When P migration by the interstitial mechanism in RuO2 (space group P42/mnm) (at the highest saddle for diffusion in three dimensions, P next to 5 O) is calculated with DFT-r2SCAN (remark: run without spin, though r2SCAN would give the crystal moments), the nearest P–O separation is 1.63 Å and the separation of the phosphorus atom from the closest ideal P-neighboring oxygen lattice site is 1.52 Å.